First-principles data

According to DFT-HSE06, manganese replacing indium in InN (12.5% Mn) (remark: doubtful: the run may have ended in a false, metastable or unconverged electronic or spin state) has a calculated highest occupied to lowest unoccupied eigenvalue gap of 0.000 eV and a largest local spin magnetic moment μ_spin of 3.776 μ_B. At the DFT-PBEsol level, the La₃In₂Ga (101̄0) surface [No. 164] (9.4 Å film) shows a vacuum work function of 3.2 eV.